crystal  theory  remark  reaction energy with each species adsorbed separately [eV]
reaction AlH2(N(CH3)3)* → AlH2* + N(CH3)3* on Al/Cu-terminated η2-CuAl(001) (axes b < c < a)  r2SCAN+rVV10//rev-vdW-DF2  this method puts whole depositions too far uphill  0.00